Co2 Mn1 O6 (C2/m, no. 12) was studied in r²SCAN+U+rVV10, where its hole mass within layers equals 2.5 m_e, its hole density of states mass equals 4.1 m_e, its effective density of valence states at 300 K equals 2e+20 per cm³, its distance to the next valence band of its spin equals 0.04 eV and its distance to the valence top of the other spin equals 0.09 eV.